Calculated properties

Within r2SCAN+rVV10, a parallel bilayer of InSe with its upper layer shifted 1/6 of the cell's long diagonal from AbbA AbbA stacking (at -1% biaxial strain, sites lettered from the bottom, anions in capitals, AbbA BccB is at 1/3) (remark: not checked against measurements) is found to have an energy relative to AbbA BccB stacking of 51.79 meV per unit cell, an interlayer spacing between the facing atomic planes of 3.559 Å and an electrostatic potential step (vacuum above minus below) of -0.1 mV. An O atom (neighbours Ga at 1.79 Å (which has 4 O), Zn at 1.93 Å (4 O), Zn at 1.94 Å (4 O); 3.59 Å from the defect) at an O vacancy (charge +2; the missing O was bonded to 1 In, 1 Ga and 2 Zn; nearest metals Ga at 2.0 Å, Zn at 2.1 Å, Zn at 2.6 Å, In at 2.7 Å and Zn at 3.2 Å) in amorphous In-Ga-Zn oxide (In:Ga:Zn = 1:1:4) was studied in r2SCAN ΔSCF (remark: not checked against measurements; a learned potential made the glass; includes a lasting rearrangement of the glass; without the cell's charged background, about 0.2 eV higher per unit of positive charge), where its core-level O 1s binding-energy shift (relative to its element's mean in the defect-free film) equals 0.05 eV. The recoil ejection of H from the surface of Si(111), with one H on each top Si atom, then modified (added HF: 2.6 per nm²) (kick along the outward normal to the H atom, which has 1 H-Si bond to the surface and lies 1.44 Å below the highest atom, 1.15 nm² cell at 0 K) was studied in r2SCAN+rVV10 on r2SCAN geometries (remark: the same calculation in r2SCAN missed its lab check on differences between elements' cohesive energies), where its frozen-atom removal energy (to take neutral H far away with every atom frozen) equals 3.65 eV. The reaction SiH2Cl2(g) → SiH2Cl* + Cl* (dissociative adsorption) at the two atoms of one dimer (bare Si and bare Si) on hydrogen-covered Si(001)-(2×1) surface, apart from the reaction site, with one germanium atom in the nearest equivalent top-layer site that has no bond to the reaction site (2.36 nm² cell) was studied in transition-state theory on rev-vdW-DF2//r2SCAN+rVV10 (remark: r2SCAN+rVV10 missed its lab check on barriers), where its log10 of the rate of crossing the barrier in s⁻¹ (from the gas at 1 Torr, per free site, 400 °C) equals 3.0, its log10 of the rate of crossing the barrier in s⁻¹ (from the gas at 1 Torr, per free site, 600 °C) equals 2.6, its log10 of the rate of crossing the barrier in s⁻¹ (from the gas at 1 Torr, per free site, 800 °C) equals 2.5, its log10 of the rate of crossing the barrier in s⁻¹ (from the gas at 1 Torr, per free site, 1000 °C) equals 2.4, its log10 of the rate constant of crossing the barrier in s⁻¹ (from the adsorbed state, 400 °C) equals 11.3 and its log10 of the rate constant of crossing the barrier in s⁻¹ (from the adsorbed state, 600 °C) equals 11.5. The reaction Cl* + aniline → NHPh* + HCl on alpha-cristobalite SiO2(101) with a surface Cl concentration of 4.9 atoms nm⁻² (1.63 nm² cell, gas at 10 Pa) was studied in transition-state theory on HSE06-D3(BJ)//r2SCAN+rVV10 (remark: r2SCAN+rVV10 missed its lab check on sticking probabilities), where its Arrhenius activation energy of the reaction from the adsorbed state (250 °C) equals 1.10 eV, its log10 of the rate constant of the reaction from the adsorbed state in s⁻¹ (250 °C) equals 0.3, its log10 of the reverse rate constant in s⁻¹ (250 °C) equals 2.0 and its log10 of the reaction probability per collision (250 °C) equals -12.5. *CH3N(C)CH2C(CH2)O + *O → *CH3N(C)CH2C(CH)O + *OH on Ni(111) was studied in harmonic transition-state theory on optB88-vdW//rev-vdW-DF2 (remark: the same calculation in rev-vdW-DF2 missed its lab check on barriers), where its log10 of the forward rate constant in s⁻¹ (200 °C, per site at unit coverages) equals 1.1, its log10 of the forward rate constant in s⁻¹ (300 °C, per site at unit coverages) equals 3.2, its log10 of the forward rate constant in s⁻¹ (400 °C, per site at unit coverages) equals 4.7 and its log10 of the backward rate constant in s⁻¹ (300 °C, per site at unit coverages) equals 5.3. Pt substituting for Ti (PtTi) in C54-TiSi2 was studied in DFT (PBEsol) (remark: not checked against measurements), where its change in formation energy at a hydrostatic volume change of -1.5% equals -23 meV, its change in formation energy at a hydrostatic volume change of +1.5% equals 21 meV, its change in formation energy at -2% biaxial strain in the (001) plane equals -98 meV, its change in formation energy at +2% biaxial strain in the (001) plane equals -3 meV, its change in formation energy at -1% strain under uniaxial stress along [100] equals -36 meV and its change in formation energy at +1% strain under uniaxial stress along [100] equals 25 meV. Within LC-ωPBE-D3(BJ)/SMD//B3LYP-D4, the aqueous cleavage of the Si-As bond of SiH2(OH)-AsH2 (a cluster model of arsenic-doped silicon) by water (3 further explicit waters, in pure water, direct path with no adduct) (remark: this method missed its lab check) is found to have a Gibbs energy barrier at 25 °C (largest rise from the reactants or any minimum reached first) of 82.9 kJ/mol and a log10 of the Eyring rate per bond in s⁻¹ (25 °C, in pure water) of -1.7. Within PBEsol ΔSCF on r2SCAN+rVV10 geometries, a C atom (in CH3; bonded to 3 H, and to 3 Cu of the surface; one of 2 alike) of reacted InMe3 (split into CH3In (on Cu) and 2 × CH3 (on Cu)) on uncovered (111) face of copper (coverage 1.14 per nm²) (remark: not checked against measurements; other products may be lower) is found to have a core-level C 1s binding-energy shift (relative to C bonded to 3 H and In in gaseous InMe3, after adding the adsorbate-free surface's work function) of -0.70 eV. Within hybrid DFT (HSE06), Mg substituting for Al (MgAl) in α-Al2O3 (R-3c, no. 167) (charge +1, spin 1, about C1 symmetry, nucleus: O with 3 Al at 1.84 to 1.92 Å and 1 Mg at 1.96 Å, 4.25 Å from the atom with the most spin) (remark: the sign means little, as η is near 1) is found to have a quadrupole coupling eQVzz/h of ¹⁷O of 1.90 MHz and a field-gradient asymmetry η of 0.96. adsorbed PH3 on amorphous InGaZnO4 at an OH coverage of 6.9 groups per nm² (coverage 0.86 per nm², intact) was studied in ωB97M-V//r2SCAN+rVV10 (remark: not checked against measurements; one small patch, and a learned potential made the glass; the surface is metastable, as it has a lower form), where its adsorption energy (negative if bound) equals -0.46 eV. Within HSE06-D3//r2SCAN+rVV10, WCl5 adsorbed at the a-Si3N4 surface with 4.3 nm⁻² NH2 and 4.3 nm⁻² NH (coverage 0.86 per nm², intact) (remark: not checked against measurements; one small patch, and a learned potential made the glass; the surface is metastable, as it has a lower form; a bond of the surface opens) is found to have an adsorption energy (negative if bound) of -2.61 eV.